First-principles data

zinc-blende SiC (3C, F-43m) with 6.25% Al substitution on the C sublattice (3.0×10²¹ dopants/cm³), periodically repeated neutral dopants, lattice constants fixed at the undoped r2SCAN values, no SOC; LAK on r²SCAN geometries (remark: not checked against measurements; its carriers are neither clearly free nor bound; the valence band edge is ill-defined); calculated mean energy of the second-lowest minority-spin impurity band in the gap (above the valence band edge): 1.40 eV; calculated bottom of the second-lowest minority-spin impurity band in the gap (above the valence band edge): 1.04 eV; calculated top of the second-lowest minority-spin impurity band in the gap (above the valence band edge): 1.74 eV; filling of the second-lowest minority-spin impurity band in the gap: 53 %; share on Al of the second-lowest minority-spin impurity band in the gap: 20 %; fraction of the second-lowest minority-spin in-gap impurity band localized on the neighbors of Al: 31 %
P63mc 4H-SiC with 6.25% Ga occupancy of the C sublattice (3.0×10²¹ cm⁻³), periodic neutral impurity centers of 3m symmetry, hexagonal site with a first shell of 4 Si, pristine r2SCAN lattice vectors, non-SOC calculation; HSE06 on r²SCAN geometries (remark: not checked against measurements; another form is close in energy, and other methods may prefer it; the valence band edge is ill-defined); calculated mean energy of the second-lowest minority-spin impurity band in the gap (above the valence band edge): 1.11 eV; calculated bottom of the second-lowest minority-spin impurity band in the gap (above the valence band edge): 0.56 eV; calculated top of the second-lowest minority-spin impurity band in the gap (above the valence band edge): 2.96 eV; filling of the second-lowest minority-spin impurity band in the gap: 89 %; share on Ga of the second-lowest minority-spin impurity band in the gap: 32 %; fraction of the second-lowest minority-spin in-gap impurity band localized on the neighbors of Ga: 27 %